Computed values

According to DFT-r2SCAN, YScZrO5 in P21/c has a volume of 12.6 Å³ per atom.